- Ba7Nb4MoO20 (P3m1), (10-10) surface: r²SCAN+rVV10 γ_surf 1.04 J/m²
- Cu2SiTe2Se (Cmc21, #36): r2SCAN meta-GGA phononic thermal conductivity κph parallel to the crystallographic a axis at 300 K from the BTE at the r2SCAN level 4.93 W m-1 K-1, lattice thermal conductivity along the b axis at 300 K (BTE, r2SCAN) 4.82 W m-1 K-1, phonon thermal conductivity along the c axis at 300 K from r2SCAN Boltzmann transport calculations 5.17 W m-1 K-1, Λ50 at 300 K (phonon BTE, r2SCAN) 119.1 nm, κL (avg., isotopically pure, 300 K, r2SCAN-BTE) 5.06 W m-1 K-1, 4ph scattering rate Γ_4ph normalised by the total rate for heat-carrying modes at 300 K (BTE with r2SCAN force constants) 12.8 %
- B32 TlNa (1 1 1): r2SCAN meta-GGA E_vac − EF 2.50 eV
- BaPd2O4 (I41/a), (001) surface: r2SCAN meta-GGA γ_surf 1.01 J/m²
- Sc2CuSi2 (C2/m): r2SCAN meta-GGA (remark: the magnetic order is undecided) largest local moment 0.15 Bohr magnetons, net magnetization 0.06 T, modulus of the electron spin polarization P(EF) 36 %
- Zn4Zr3Mg (I4/mmm, #139): r2SCAN meta-GGA net magnetization 0.00 μB per atom
- Mo3Nb4Ti (10-11) (R-3m, #166): GGA-PBEsol γ_surf 2.95 J/m²
- Sc3Ge4 (Cmcm, #63), anion: Ge: r2SCAN meta-GGA reaction energy for hydrolysis to GeH4 -2.21 eV per H₂O
- ScCuSrTe3 (Cmcm, #63): HSE06 hybrid DFT net magnetization 0.00 μB per atom
- TiThO4 (I41/amd, #141): Boltzmann equation in r²SCAN off-diagonal fraction κOD/κL at 300 K (BTE, r2SCAN) 4.13 %, ratio of κL in the most conductive direction to that in the least conductive at 300 K (Boltzmann transport, r²SCAN) 1.21, smallest principal value of the lattice thermal conductivity tensor at 300 K calculated with the r²SCAN functional 8.47 W m-1 K-1, mean relative spectral width of the phonon modes at 300 K from Boltzmann transport theory at the r²SCAN level 1.79 %, directionally averaged lattice thermal conductivity κL at 300 K from the r2SCAN phonon BTE 9.07 W m-1 K-1
- orthorhombic SnZnN2 (Pna21, #33): Boltzmann equation in the hybrid HSE06 κC/(κP + κC) at 300 K (phonon BTE, HSE06) 0.57 %, ratio of maximum to minimum directional lattice thermal conductivity at 300 K from the Boltzmann transport equation with HSE06 1.08, lowest directional lattice thermal conductivity at 300 K from the Boltzmann transport equation with HSE06 44.15 W m-1 K-1, HSE06-BTE average phonon linewidth normalized by frequency at 300 K 0.43 %, direction-averaged lattice thermal conductivity κ_lat at 300 K from the HSE06 phonon BTE 45.81 W m-1 K-1, orientation-averaged phonon thermal conductivity at 300 K for a crystallite size of 20 nm, calculated with the HSE06 hybrid functional 7.46 W m-1 K-1
- Al4SiO8 (C2/m, #12): r2SCAN meta-GGA phononic thermal conductivity κph parallel to the crystallographic a axis at 300 K from the BTE at the r2SCAN level 17.11 W m-1 K-1, lattice thermal conductivity along the b axis at 300 K (BTE, r2SCAN) 41.43 W m-1 K-1, phonon thermal conductivity along the c axis at 300 K from r2SCAN Boltzmann transport calculations 22.54 W m-1 K-1, Λ50 at 300 K (phonon BTE, r2SCAN) 50.1 nm, κL (avg., isotopically pure, 300 K, r2SCAN-BTE) 27.81 W m-1 K-1, 4ph scattering rate Γ_4ph normalised by the total rate for heat-carrying modes at 300 K (BTE with r2SCAN force constants) 4.0 %
- ordered Cd0.2Zn0.8Se (I-4m2, #119): strained cells' levels (r²SCAN, without spin-orbit coupling) electron deformation potential 5.9 eV
- K2TeSe3 (P21/c): r²SCAN+rVV10 largest eigenvalue of κ_lat (r2SCAN, phonon BTE, T = 300 K) 0.82 W m-1 K-1
- ZnO2H2 (P212121, #19): r²SCAN+D4 crystal density 3.20 g/cc, energy relative to competing phases 4 meV per atom [observed: density 3.05 g/cm³ (orthorhombic, 298 K)]
- AuSb (P63/mmc, #194): r²SCAN+rVV10 formation energy 0.03 eV per atom